Calculations on a film of Ba2HfS4(001) [I4/mmm] on LiI(100) [Fm-3m] with r2SCAN+rVV10 yield a W_sep of 0.393 J m⁻², a closest atomic contact across the interface of 2.35 angstrom and an interface dipole of -1.29 eV. Calculations on the 4H-SiC/a-Al0.6Y0.4O0.91N0.39 interface with r2SCAN (remark: a learned potential made the glass) yield a density ρ of the insulating film of 3.91 g/cm^3 and an ε_∞ of the gate dielectric of 3.73. Calculations on polar orthorhombic hafnia-structured HfO2(110) with a Hf(0001) overlayer with r2SCAN+rVV10 (remark: this method failed a lab check: a work of adhesion's change between two substrates) yield a W_sep of 2.37 J m⁻², a W_ad (capped at 2γ_metal) of 2.37 J m⁻² and an angle of contact of 84.5 °. Calculations on a film of BeO(11-20) [P63mc] on SiO2(10-11) [P3221], fit 2 with r2SCAN+rVV10 yield a closest atomic contact across the interface of 1.50 angstrom. Calculations on Fm-3m Pt(100) on P-4m2 AlInAs2(001) [zincblende (100)] with r2SCAN+rVV10 (remark: this method failed a lab check: work of separation) yield a W_sep of 2.42 J m⁻². With r2SCAN+rVV10, we obtain for a film of LiF(100) [Fm-3m] on HgCdTe2(001) [P-4m2] [zincblende (100)] a W_sep of 0.214 J m⁻², a closest atomic contact across the interface of 2.86 angstrom and an interface dipole of -0.694 eV. With r2SCAN+rVV10, we obtain for a film of Ga(001) [Cmce] on MgI2(01-11) [P-3m1] a closest atomic contact across the interface of 3.05 angstrom and an interface dipole of -0.123 eV. Calculations on the (1 0 1) surface of CuInTe3Ti [P21/m, no. 11] with r2SCAN yield a specific surface energy of 0.22 J m⁻².